At the optB88-vdW level, a neutral Si vacancy defect (site 11 of 11) in ordered Ge0.5Si5.5C (Cm) (28-atom host supercell) shows a density of states within about 0.4 eV of the Fermi level of 0.154 states/eV per atom.
At the OFR2 level, CoFeSi (Pnma) shows a density of states within about 0.4 eV of the Fermi level of 0.942 states/eV per atom, a spin polarisation near the Fermi level of -38.75 % and a largest spin moment on one atom of 1.898 μB.
At the DFT (PBEsol) level, N substituting for S in famatinite Cu3SbS4 (I-42m) (25% N) shows a density of states within about 0.4 eV of the Fermi level of 0.486 states/eV per atom.
According to DFT-LDA, SrCaAuSi3 (Fmmm) has a density of states within about 0.4 eV of the Fermi level of 0.247 states/eV per atom.
At the r2SCAN+rVV10+SOC level, SnGe8C (Cm) shows a density of states within about 0.4 eV of the Fermi level of 0.103 states/eV per atom.
At the r2SCAN meta-GGA level, a neutral Rh-on-Mg antisite in ordered Mg0.5Zn0.5Rh (P4/mmm) (32-atom host supercell) shows a density of states within about 0.4 eV of the Fermi level of 0.718 states/eV per atom.
At the DFT (PBEsol) level, Pd3MnMg2 (P-3m1) (remark: not the ground state) shows a density of states within about 0.4 eV of the Fermi level of 0.448 states/eV per atom, a spin polarisation near the Fermi level of -24.90 %, an elastic constant C11 of 187.9 GPa, an elastic constant C12 of 98.76 GPa, an elastic constant C13 of 69.47 GPa and an elastic constant C33 of 216.9 GPa.
According to TM, Te-site Se (site 1 of 3) in Sc4SiTe3 (P2/c) (substitution level 1/12) has a density of states within about 0.4 eV of the Fermi level of 0.451 states/eV per atom.
According to BLYP, SnV3O8 (P2) has a density of states within about 0.4 eV of the Fermi level of 0.414 states/eV per atom, a spin polarisation near the Fermi level of 93.09 % and a largest spin moment on one atom of 1.102 μB.
At the HSE06 hybrid DFT level, Sb-site Te (next to 1 In and 5 Sn) in Sn2InSb3 (I4/mmm) (substitution level 1/15) shows a density of states within about 0.4 eV of the Fermi level of 0.422 states/eV per atom.
At the r2SCAN+SOC level, Sn-site Bi in Sn2PdZr6 (P31m) (substitution level 1/6) shows a density of states within about 0.4 eV of the Fermi level of 0.886 states/eV per atom.
At the r2SCAN-L level, PdSrPO5 (C2/c) (remark: doubtful: a missing or small moment may come from starting with too little spin, or none) shows a density of states within about 0.4 eV of the Fermi level of 0.498 states/eV per atom.
According to r2SCAN meta-GGA, Zn-site In (site 2 of 3) in Sn3AlZn4Sr2 (C222) (substitution level 1/12) has a density of states within about 0.4 eV of the Fermi level of 0.222 states/eV per atom.
According to DFT (PBEsol), a neutral Cu vacancy defect in SnCu2Au2 (P4/mbm) (30-atom host supercell) has a density of states within about 0.4 eV of the Fermi level of 0.280 states/eV per atom.
According to mBEEF, a neutral H interstitial defect in La6CaTe8 (I4/mmm) (30-atom host supercell) (remark: doubtful) has a density of states within about 0.4 eV of the Fermi level of 0.463 states/eV per atom.
At the HSE06 hybrid DFT level, Sr4Sb3 (I-43d) shows a density of states within about 0.4 eV of the Fermi level of 0.659 states/eV per atom.
According to HSE06 hybrid DFT, Mg-site Cd in Al4MgSr (P-3m1) (substitution level 1/9) (remark: doubtful) has a density of states within about 0.4 eV of the Fermi level of 0.424 states/eV per atom.
According to mTASK, P substituting for C (next to 5 Nb) in TiNbCN (P-6m2) (8.33% P) has a density of states within about 0.4 eV of the Fermi level of 0.444 states/eV per atom.
According to HSE06 hybrid DFT, a neutral Hf-on-Al antisite (12-fold site) in Al5CoHf (P4/mmm) (28-atom host supercell) has a density of states within about 0.4 eV of the Fermi level of 0.290 states/eV per atom.
According to AM05, Ru2ZrGe2 (I4/mmm) has a density of states within about 0.4 eV of the Fermi level of 0.496 states/eV per atom.
At the DFT (PBEsol) level, Al-site Zn (7-fold site) in Al7La3Mg2 (R-3m) (substitution level 1/28) shows a density of states within about 0.4 eV of the Fermi level of 0.437 states/eV per atom.
At the r2SCAN meta-GGA level, InGe6Te8 (R-3) shows a density of states within about 0.4 eV of the Fermi level of 0.345 states/eV per atom.
At the rVV10 level, VSe2 (Cmcm) shows a density of states within about 0.4 eV of the Fermi level of 0.392 states/eV per atom, a spin polarisation near the Fermi level of -30.63 % and a largest spin moment on one atom of 0.939 μB.
According to r2SCAN meta-GGA, Te-site Br (site 2 of 2) in WNbSe3Te (P3m1) (substitution level 1/6) has a density of states within about 0.4 eV of the Fermi level of 0.438 states/eV per atom.